DFT results

Q: What does r²SCAN ΔSCF on r²SCAN+rVV10 geometries give for an O atom (bonded to N of the surface) of reacted O3 (split into HO2 (with H from the slab, on Hf) and H2NO (with NH2 from the slab, with no bond to the surface)) on amino-functionalized (001) facet of monoclinic-phase HfO2, carrying 3.8 NH2 bridges and 3.8 OH bridges per nm² (coverage 0.95 per nm²) (remark: not checked against measurements; the surface is metastable, as it has a lower form; other products may be lower)?
A: The ΔBE_initial(O 1s) vs O bonded to O in gas-phase O3 is -2.21 eV.

Q: What does r²SCAN ΔSCF on r²SCAN+rVV10 geometries give for an O atom (in CH3AlClO3; bonded to 2 O) of the adsorbed product of the step O-AlMeCl* + O3 → O-AlCl(CH2-OOOH)* (earlier: AlMe2Cl monomer binds at O-H and loses Me as CH4) on α-cristobalite SiO2(101) with 4.9 Q³ silanols/nm² (coverage 0.61 per nm²) (remark: its lab check passed, but had no case like this; the product may have lower forms)?
A: The initial-state term of ΔEB(O 1s) relative to the substrate line is 3.44 eV.

Q: What does PBEsol ΔSCF on HSE06 geometries give for an O atom (bonded to 2 Al at 1.85 to 1.94 Å, 1 Hf at 2.32 Å and 1 Zr at 2.34 Å; 2.4 Å from the defect's centre; 0.3 Å into the amorphous Al2O3 from the interface) at an O vacancy (charge -1; spin moment 1 μB; at the interface) in a stack of (100)-oriented orthorhombic Hf0.5Zr0.5O2 on amorphous Al2O3 (remark: atoms' shifts narrowly missed their lab check; one small model of the interface; the alloy is an ordered stand-in)?
A: The O 1s initial-state shift referenced to the same atom without the defect is -0.02 eV and the final-state contribution to the O 1s core-level shift relative to the same atom without the defect is -0.18 eV.

Q: What does r²SCAN ΔSCF on r²SCAN+rVV10 geometries give for an O atom (in HO4Ru; bonded to Ru) of reacted RuO4 (turned into HO4Ru (with H from the slab, on Ge)) on Ge(100)-(2×1) with every dimer capped by one OH and one H, the OH groups aligned on one side of the row (coverage 0.78 per nm²) (remark: not checked against measurements; other products may be lower)?
A: The initial-state term of ΔEB(O 1s) relative to O attached to Ru in RuO4 gas is -1.86 eV.